{"compound": "PtNiCu2", "space_group": "P4/mmm", "method": "PET-OMat-S (machine-learned potential)", "volume [Å³ per atom]": 12.6}
{"compound": "B8 beryllium selenide", "method": "rev-vdW-DF2", "volume [Å³ per atom]": 14.8}
{"compound": "BaLuO6I", "space_group": "P312", "system": "+3% (0001) biaxial strain", "method": "r2SCAN meta-GGA", "volume [Å³ per atom]": 17.0}
{"compound": "Ca2H3Br", "space_group": "P-3m1", "method": "BEEF-vdW", "volume [Å³ per atom]": 15.7}
{"compound": "Ga5Al2SbAs6", "space_group": "R3m", "system": "ε_[11-20] = +1%, uniaxial", "method": "GGA-PBEsol", "volume [Å³ per atom]": 23.7}
{"compound": "Hf2TiTe6", "space_group": "P-3m1", "method": "r2SCAN+D3(BJ)-ATM", "volume [Å³ per atom]": 29.8}
{"compound": "Zr6CN5", "space_group": "R32", "method": "r2SCAN meta-GGA", "volume [Å³ per atom]": 12.5}
{"compound": "Ga5As2Sb3", "space_group": "Imm2", "method": "r2SCAN meta-GGA", "volume [Å³ per atom]": 26.3}